* YN [P63/mmc], started as P63/mmc: PET-MAD-S 1.6 (machine-learned potential) bulk elastic modulus 124 GPa